Simulation summary

With r²SCAN, we obtain for Sn2ReTiS8 (space group C2/m) (on the lattice of ZrReSn2S8) a ⟨dNN⟩ of 2.432 Å and an average nearest-neighbor distance at the 6-coordinate Ti site of 2.475 Å.
With rev-vdW-DF2, we obtain for CuRhTe4 (space group P2/m) (+1.6% uniaxial strain along [100]) a density of states within about 0.2 eV of the Fermi energy of 0.299 states/eV per atom.